crystal, system, method, remark, proportion of the band due to the named motion [%]
α-cristobalite SiO2(101) surface with 4.9 single silanol groups per nm², "band of the rock of CH3 bonded to N (the 4th highest in wavenumber of 5 such; 4 modes per cell) at the reacting site after the step O-H* + SiMe2(NMe2)2 → O-SiMe(NMe2)2* + CH4, supercell cross-section 1.6 nm²", r2SCAN+rVV10, the product may have lower forms, 77